DFT results

InGaZnO4 in the amorphous state, O atom (bonded to 2 Ga and 1 Zn; 3.06 Å from the defect) at interstitial H (charge -1; as H on metal; nearest metals Ga at 1.7 Å, Zn at 1.7 Å, Ga at 3.0 Å, In at 3.3 Å and Ga at 3.4 Å) | HSE06 on r2SCAN geometries (remark: such values missed their lab check; a learned potential made the glass; the structure isn't a minimum in HSE06; usually not the lowest form at this charge; the sign means little, as η is near 1) | ¹⁷O quadrupole coupling C_Q (eQV_zz/h) 3.43 MHz
Ga2O3 in the amorphous state, O atom (bonded to 3 Ga; 3.02 Å from the defect) at interstitial H (charge -1; as H on metal; nearest metals Ga at 1.6 Å, Ga at 2.0 Å, Ga at 2.7 Å, Ga at 2.8 Å and Ga at 3.2 Å) | r²SCAN (remark: such values missed their lab check; a learned potential made the glass; usually not the lowest form at this charge) | ¹⁷O quadrupole coupling C_Q (eQV_zz/h) 4.26 MHz | asymmetry η_Q of the quadrupole coupling tensor 0.62
In-Ga-Zn oxide (amorphous, 1:3:2 metal atomic ratio), O atom (bonded to 2 Ga and 1 Zn; to 1 Ga and 2 Zn without the defect; 2.62 Å from the defect) at an O vacancy holding one H (charge -1; as H on metal; the missing O was bonded to 1 In, 1 Ga and 1 Zn; nearest metals Zn at 1.5 Å, Ga at 1.6 Å, In at 2.4 Å, Ga at 3.1 Å and Zn at 3.3 Å) | r²SCAN (remark: such values missed their lab check; a learned potential made the glass; the structure isn't a minimum in HSE06; metals trap two of the electrons, and in HSE06 such forms are almost never as stable as charge +1) | ¹⁷O quadrupole coupling C_Q (eQV_zz/h) 5.66 MHz | asymmetry η_Q of the quadrupole coupling tensor 0.15
In-Ga-Zn oxide (amorphous, 3:1:2 metal atomic ratio), O atom (bonded to 3 In and 1 Zn; 2.97 Å from the defect) at an O vacancy holding one H (charge +1; as H on metal; the missing O was bonded to 3 In and 1 Zn; nearest metals Zn at 1.8 Å, In at 2.1 Å, In at 2.5 Å, In at 2.6 Å and Zn at 3.6 Å) | LAK on r2SCAN geometries (remark: such values missed their lab check; a learned potential made the glass) | ¹⁷O quadrupole coupling C_Q (eQV_zz/h) 1.62 MHz